Calculated properties

DFT-PBEsol run on Ba3 Ca1 La2 N4 in Pm, P = 3 GPa finished: theoretical band gap = 0.00 eV
DFT-HSE06 run on Ag1 F2 H1 in P63/mmc finished: theoretical band gap = 3.73 eV
DFT-HSE06 run on F6 Hf1 Mn1 in Fm-3m, ↑↑↓↓ spin order finished: theoretical band gap = 6.12 eV
DFT-r2SCAN run on C2 Hf3 Mo2 N3 in R3m, fixed Hf3Cr2C2N3 cell finished: theoretical band gap = 0.00 eV
r2SCAN+D3(BJ) run on ordered AlSe0.5S0.5 in Cm finished: theoretical band gap = 1.79 eV
v2-sregTM run on Na1 Nb1 O3 in Pm-3m, P = 8 GPa finished: theoretical band gap = 1.91 eV [experimental value: Na1 Nb1 O3 (cubic perovskite, Pm-3m) at ambient pressure: band gap 3.29 eV]
MS2 run on Rb2LaBiS4 in P2/m, at 2 GPa finished: theoretical band gap = 2.21 eV
GW (G0W0@r2SCAN) run on S in Pnnm, +2.4% biaxial strain in the (010) plane, other dimensions held finished: theoretical band gap = 3.81 eV [experimental value: unstrained S (Fddd): band gap 2.6 eV (300 K)]
HLE17 run on Ag1 Cl6 Rb1 Ru1 in P312, fixed KAgRuCl6 cell (remark: doubtful: the cells may be in different spin or electronic states, so their differences needn't come from the stated change) finished: theoretical band gap = 0.34 eV
HISS run on Nb3AlN2 in P63/mmc, -3% biaxial strain in the (0001) plane, other dimensions held finished: theoretical band gap = 0.00 eV
DFT-HSE06 run on Ga2 Pb1 Pt2 in P63/mmc finished: theoretical band gap = 0.00 eV
HSE06+D3 run on C5H5ClIN in P21/m, uniaxial strain ε = -0.75% along [001] finished: theoretical band gap = 3.07 eV
DFT-PBEsol run on Sc4BiSe3 in Cmmm finished: theoretical band gap = 0.00 eV
rev-vdW-DF2 run on tetragonal TlInSe2 in I4/mcm finished: theoretical band gap = 0.66 eV [experimental value: band gap 1.1 eV]
DFT-HSE06 run on Ge2 Ru1 Zr2 in P4/mbm, uniaxial strain ε = -0.5% along [110] finished: theoretical band gap = 0.00 eV
DFT-HSE06 run on Co2 Ge4 Ni2 Ti3 Zr1 in Pm, P = 6 GPa finished: theoretical band gap = 0.00 eV